{"formula": "alpha-Al2O3", "case": "defect pair of a Hf-on-Al substitution and a Hf-on-Al substitution, charge +1, spin 1/2, about D3 symmetry, nucleus: O with 4 Al at 1.81 to 1.98 Å, 4.49 Å from the atom with the most spin, mean of 6 alike", "xc": "r2SCAN on HSE06 geometries", "quadrupole coupling eQVzz/h of ¹⁷O [MHz]": 2.45, "net spin on the atom (in its Voronoi cell) [electrons]": 0.001}
{"formula": "luzonite Ga0.75Al0.25As", "case": "Sr-on-Al substitution, an ordered alloy", "xc": "HSE06", "remark": "a lower state may be missing; not checked against measurements", "transition level above valence band (0/-1) [eV]": 0.44, "transition level below conduction band (0/-1) [eV]": 1.23}
{"formula": "α-cristobalite SiO2(101) with 4.9 single silanols per nm²", "case": "band of the skeletal bend at B bonded to two Cl and O (one mode per cell) at the reacting site after the step O-H* + BCl3 → O-BCl2* + HCl, 1.6 nm² cell", "xc": "PBEsol", "remark": "such values missed their lab check in r2SCAN+rVV10; the product may have lower forms; less sure, as it couples to atoms that were held", "harmonic wavenumber [cm-1]": 482}
{"formula": "Al(N(CH3)2)2(acac) adsorbed on Al-terminated NiAl(100)", "case": "acac: acetylacetonate", "xc": "rev-vdW-DF2", "remark": "this method missed its lab check", "adsorption energy (negative if bound) [eV]": -4.11, "formation energy (against Al(s), CH4(g), H2O(g), NH3(g) and H2(g)) [eV]": 2.69}
{"formula": "La2Si2O7 (amorphous)", "case": "reaction La-O + H2 → La-H + H-O of one molecule with one La-O bond, at one 2.53 Å bond picked as typical, with the attacked La bonded to 8 O, and the leaving O to 4 La at angles of 93°, 103° and 111° to the bond", "xc": "transition-state theory on r2SCAN+rVV10", "remark": "not checked against measurements; a learned potential made the glass; other bonds change too; no tunnelling or back reaction", "log10 of the prefactor in s⁻¹ (including the zero-point term, 25 °C)": 12.5, "log10 of the prefactor in s⁻¹ (including the zero-point term, 400 °C)": 12.7, "log10 of the prefactor in s⁻¹ (including the zero-point term, 900 °C)": 12.7}
{"formula": "a-In-Zn-O (cation ratio In:Zn = 1:3)", "case": "Zn atom (with a share of the trapped electrons; neighbours O at 1.98, 2.05 and 2.10 Å; nearest metal Zn at 2.45 Å; 4.29 Å from the defect) at interstitial H (charge -1; as a hydroxyl; nearest metals Zn at 2.4 Å, Zn at 2.4 Å, Zn at 2.7 Å, Zn at 2.8 Å and Zn at 2.9 Å)", "xc": "LAK ΔSCF on r2SCAN geometries", "remark": "not checked against measurements; a learned potential made the glass; it may ionize in a larger cell; metals trap two of the electrons, and in HSE06 such forms are almost never as stable as charge +1; includes a lasting rearrangement of the glass; without the cell's charged background, about 0.2 eV higher per unit of positive charge", "core-level Zn 2p binding-energy shift (relative to its element's mean in the defect-free film) [eV]": -0.13}
{"formula": "a-In-Ga-O (cation ratio In:Ga = 1:1)", "case": "In atom (bonded to 5 O; 3.73 Å from the defect) at an O vacancy (charge 0; the missing O was bonded to 1 In and 2 Ga; nearest metals In at 1.3 Å, Ga at 1.6 Å, In at 3.5 Å, Ga at 3.5 Å and Ga at 3.5 Å)", "xc": "r2SCAN", "remark": "such values missed their lab check, which had only other elements; a learned potential made the glass; includes a lasting rearrangement of the glass; the sign means little, as η is near 1", "quadrupole coupling C_Q of ¹¹⁵In [MHz]": 94, "field-gradient asymmetry η": 1}
{"formula": "zinc-blende SiGe", "sg": "F-43m", "case": "Ga on Si's site next to Ga on Si's site, an ordered alloy, charge -1, spin 1/2, about C2v symmetry, nucleus: Ge with 3 Si at 2.39 to 2.40 Å and 1 Ga at 2.45 Å, 3.92 Å from the atom with the most spin, mean of 2 alike", "xc": "PBEsol on HSE06 geometries", "remark": "the cell is far too small for this state", "net spin on the atom (in its Voronoi cell) [electrons]": 0.039}
{"formula": "sublimation 1/2 Fe2(hmds)2(NHtBu)2(s) → FeC10H28N2Si2(g)", "case": "molecular crystal, space group P21/c, 2 formula units per primitive cell, an ordered model of a disordered crystal", "xc": "PBE0-D4//rev-vdW-DF2", "remark": "the same calculation in rev-vdW-DF2 missed its lab check on differences between like compounds; the crystal's bond lengths may be wrong, to judge by measurements", "static sublimation energy (no vibrations) [kJ/mol]": 177.9, "sublimation enthalpy at 298 K (estimated as the static energy minus 2RT) [kJ/mol]": 173.0}
{"formula": "GaP (F-43m) with O on 6.25% of the P sites (1.5×10²¹ cm⁻³)", "case": "periodic array of neutral dopants, at the undoped r2SCAN lattice, no spin-orbit coupling", "xc": "HSE06 on r2SCAN geometries", "remark": "not checked against measurements", "magnetic moment per dopant [μB]": 0.50, "magnetic moment on O [μB]": 0.01, "magnetic moment on O's neighbors [μB]": 0.12}
{"formula": "a-In-Ga-O (cation ratio In:Ga = 1:5)", "case": "O atom (bonded to 3 Ga; 3.01 Å from the defect) at interstitial H (charge +1; as a hydroxyl; nearest metals Ga at 2.2 Å, Ga at 2.5 Å, In at 2.6 Å, Ga at 2.8 Å and Ga at 3.0 Å)", "xc": "HSE06 on r2SCAN geometries", "remark": "such values missed their lab check; a learned potential made the glass", "quadrupole coupling C_Q of ¹⁷O [MHz]": 4.42}
{"formula": "amorphous multicomponent oxide with In, Ga and Zn cations in a mole ratio of 1:3:6", "case": "O atom (bonded to 4 Zn; 2.61 Å from the defect) at an O vacancy holding two H (charge 0; as two H on metals; the missing O was bonded to 4 Zn; nearest metals Zn at 1.8 Å, Zn at 2.1 Å, Zn at 2.4 Å, Zn at 2.8 Å and Ga at 3.4 Å)", "xc": "LAK on r2SCAN geometries", "remark": "such values missed their lab check; a learned potential made the glass", "quadrupole coupling C_Q of ¹⁷O [MHz]": 1.74}
{"formula": "the transition state of the gas-phase protolysis Ni(CH2CHCH2)Cp + CH3CH2OH → Ni(CH2CHCH2)(CH3CH2O) + CpH", "case": "singlet path", "xc": "ωB97X-D3(BJ)", "H-C distance (forming bond) [Å]": 1.26, "H-C Mayer bond order (forming bond)": 0.61}
{"formula": "cubic ZnTe", "sg": "F-43m, cubic", "case": "defect pair of an Al-on-Zn substitution and a Te-site vacancy, charge +1, Cs symmetry", "xc": "PBEsol at r2SCAN's lattice", "remark": "the structure may be metastable in r2SCAN", "bond length Al-Zn (at the defect, 64-site cell, one k-point) [Å]": 2.621}
{"formula": "clean Nb(110) single-crystal surface", "case": "ordered monolayer of the amine C12H27N (R-NH2 → RNH2*, R = dodecyl), 5.21 molecules per nm², 2 per cell", "xc": "rev-vdW-DF2", "number of gauche bonds in the tails [per cell]": 0, "mean number of bonds to the surface [per molecule]": 1, "mean bond length from the molecule's N to the surface's Nb [Å]": 2.39}
{"formula": "CH3OH* → CH2OH* + H* on Rh(111) precovered with 11.9 O/nm²", "case": "1.01 nm² cell", "xc": "RPBE//rev-vdW-DF2", "remark": "the barrier may be too high, as the path starts above the reactants' lowest state; any barrier to entering the layer is left out", "energy of the transition state relative to the gas-phase reactant [eV]": 1.11}
{"formula": "clean monoclinic ZrO2(001) surface", "case": "etch step *ZrBr + HBr(g) → *ZrBr-Br + H (on 1 O), where Br is shared with Zr (HBr splitting its H-Br bond; once the site has reacted with 1 HBr), 1.07 nm² cell", "xc": "HSE06-D3(BJ)//r2SCAN+rVV10", "remark": "not checked against measurements; a lower path may exist; the saddle may be that of another motion; the surface is metastable, as it has a lower form", "activation barrier (from the adsorbed state) [eV]": 0.21, "transition-state energy (relative to the separated reactants) [eV]": -0.34, "reverse barrier [eV]": 1.14, "overall barrier (largest rise from any state to a later one) [eV]": 0.21}
{"formula": "CH2CO adsorbed on Ir(100)", "xc": "RPBE//rev-vdW-DF2", "remark": "the same calculation in rev-vdW-DF2 missed its lab check on binding energies", "harmonic free energy of adsorption at 10 Pa (200 °C) [eV]": 0.07, "harmonic free energy of adsorption at 10 Pa (300 °C) [eV]": 0.36, "harmonic free energy of adsorption at 10 Pa (400 °C) [eV]": 0.64}
{"formula": "reaction WO2(C2H5)Cl* + H* → WO2Cl* + C2H6* on the W(110) surface", "xc": "RPBE//rev-vdW-DF2", "remark": "this method puts whole depositions too far uphill", "reaction energy (each species adsorbed separately) [eV]": 0.18}
{"formula": "fluorine–nitrogen-vacancy complex in the vicinity of the Si(001)–Si3N4 interface", "case": "2.1 Å into the amorphous Si3N4 from interface 1", "xc": "HISS", "remark": "one site in one model; includes a wider rearrangement of the stack; the defect moves or rebonds away from this site; not checked against measurements", "binding energy (positive if bound) relative to a free F atom (charge 0 before and after) [eV]": 8.04, "binding energy (positive if bound) relative to a free F atom (Fermi level at the CBM of Si) [eV]": 8.04}
{"formula": "β-Ga2O3", "case": "defect pair of a Ge-on-Ga substitution and a Mg-on-Ga substitution, charge +1, spin 1/2, on the Ga site with 4 O at a mean 1.84 Å and the Ga site with 6 O at a mean 2.00 Å, about C1 symmetry, nucleus: Ga with 4 O at 1.82 to 1.90 Å, 1.9 Å from the atom with the most spin, the higher in isotropic coupling's size of 2 such", "xc": "PBEsol on HSE06 geometries", "quadrupole coupling eQVzz/h of ⁶⁹Ga [MHz]": 25.0, "net spin on the atom (in its Voronoi cell) [electrons]": -0.003}
{"formula": "gas-phase reaction AlMe2(NiPr2) → AlHMe2 + iPrN=CMe2", "xc": "transition-state theory on ωB97M(2)//PBE0-D3(BJ)", "remark": "not checked against measurements; the saddle lies below the separated products", "log10 of the high-pressure rate constant in s⁻¹ (200 °C)": -1.7, "log10 of the high-pressure rate constant in s⁻¹ (300 °C)": 1.0, "log10 of the high-pressure rate constant in s⁻¹ (400 °C)": 2.9}
{"formula": "copper replacing one silicon atom in the outermost layer of the (210) surface of TiSi terminated by silicon and titanium", "case": "axes b < c < a", "xc": "r2SCAN+rVV10 on rescaled rev-vdW-DF2 geometries", "remark": "the same calculation in rev-vdW-DF2 missed its lab check on pure metals", "substitution energy (Cu taken from solid Cu, Si returned to solid Si) [eV]": 2.26, "segregation energy (from the like site 5.0 Å deep, negative if this site is favored) [eV]": 0.89}
{"formula": "an extra In atom in amorphous Y2O3", "case": "Fermi level at mid-gap", "xc": "r2SCAN+rVV10 on r2SCAN geometries", "remark": "not checked against measurements; a learned potential made the glass", "most stable charge state [e]": 3}